Computed values

a-(TiO2)0.953(Ta2O5)0.047 was studied in r²SCAN+rVV10 (remark: a learned potential made the glass), where its density ρ equals 4.426 g cm⁻³, its elastic modulus (E) equals 113 GPa, its mean coordination of the cations equals 5.66, its average nearest-neighbor bond length equals 1.945 Å and its energy of formation ΔE_f equals -3.26 eV/atom.

amorphous As20Ge7Se58.4S14.6 was studied in r²SCAN+D3 (remark: a learned potential made the glass), where its calculated E_g excluding tail states equals 1.76 eV.